Simulation summary

compound & space group & system & method & remark & result \\
\hline
Zr₄FeCo & I422, No. 97 & - & MS0 & - & density of states N(E) averaged over approximately E_F ± 0.4 eV 0.929 states/eV per atom \\
HfNbSeSTe₂ & P3m1, No. 156 & 2 + 2 superlattice & hybrid DFT (HSE06) & - & calculated bandgap energy 0.00 eV \\
HfTiCu₃ & P2₁/m, No. 11 & 2 + 2 superlattice & DFT (PBEsol) & - & volume 14.4 Å³/atom \\
CsRbH₂Te₂ & P2₁/m, No. 11 & 2 + 2 superlattice & DFT (PBEsol) & - & volume 35.2 Å³/atom \\
HfZrSe2Te2 & P-3m1 & 2 + 2 superlattice & rev-vdW-DF2 & - & calculated bandgap energy 0.00 eV \\
CdO & Fm-3m & - & DFT (PBEsol) & - & density of states N(E) averaged over approximately E_F ± 0.4 eV 0.287 states/eV per atom \\
ordered Mo₀.₅W₀.₅Ge₂ & Cmme, No. 67 & 2 + 2 superlattice & DFT (r2SCAN) & - & density ρ 10.48 g/cm3; average nearest-neighbor distance 2.665 Å; cell parameter a 4.699 Å; b 8.183 Å; unit-cell parameter c 9.398 Å; average distance between W and its 10 nearest neighbours 2.712 Å \\
PdPtNi2Ge2 & P4mm & 1 + 1 superlattice & hybrid DFT (HSE06) & doubtful: it includes the strain energy of another functional's geometry & formation energy per atom -0.55 eV atom⁻¹ \\
Sr₂Ag₂Pd₂ZnGe₃ & P2, No. 3 & 2 + 2 superlattice & PET-OMAD-S (machine-learned potential) & - & volume 20.1 Å³/atom \\
MoFeIr₂ & P4/mmm, No. 123 & - & optPBE-vdW & - & formation energy per atom -0.20 eV atom⁻¹ \\
CaMgTaN₃ & C2, No. 5 & - & MS-B86bl & - & electron effective mass m* 0.57 m_0 \\
NbSeSH & P3m1 & 3 + 3 superlattice & r²SCAN+D3(BJ) & - & bulk modulus B 57 GPa \\